Simulation summary

MACE-MPA-0 (machine-learned potential) run on K2HgSiSSe3 (space group Cm) finished: formation energy = -0.7 eV/atom
PET-OMat-S (machine-learned potential) run on PdNiAu6 (space group I4/mmm, #139) finished: formation energy = 0.0 eV/atom
LAK run on Nb2Pt3 (space group Immm, #71) (remark: doubtful: it includes the strain energy of another functional's geometry) finished: formation energy = -0.7 eV/atom
r2SCAN run on Rb3NbSeTe3 (space group R3m, #160) finished: formation energy = -1.1 eV/atom
HSE06 run on AgAuSn (space group F-43m, #216) finished: formation energy = -0.1 eV/atom
r2SCAN run on NiAu2In2 (space group P-3m1, #164) finished: formation energy = -0.1 eV/atom
r2SCAN run on kesterite-type copper zinc germanium selenide finished: formation energy = -0.4 eV/atom
r²SCAN+rVV10 run on K2FeSe2 (space group Ibam) (remark: doubtful: it includes the strain energy of another functional's geometry) finished: formation energy = -1.0 eV/atom
LDA run on ZrNi2Sn (space group P63/mmc, #194) (remark: doubtful: it includes the strain energy of another functional's geometry) finished: formation energy = -0.6 eV/atom
optB88-vdW run on Cu5Ge (space group R32, #155) finished: formation energy = 0.0 eV/atom
r2SCAN run on BaSiAs2O8 (space group C2/m, #12) finished: formation energy = -2.2 eV/atom
r2SCAN run on Co9InSn2 (space group P-3m1, #164) (remark: doubtful: it includes the strain energy of another functional's geometry) finished: formation energy = 0.1 eV/atom
PBEsol run on KNa4Cl5 (space group Immm, #71) finished: formation energy = -1.9 eV/atom
PBEsol run on Mo2VSi2 (space group P4/mbm, #127) finished: formation energy = -0.4 eV/atom
rev-vdW-DF2 run on GeBiTe3 (space group P21/m, #11) finished: formation energy = -0.1 eV/atom
TM run on Fe3Pt5CoNi (space group Pm) (remark: doubtful: it includes the strain energy of another functional's geometry) finished: formation energy = -0.2 eV/atom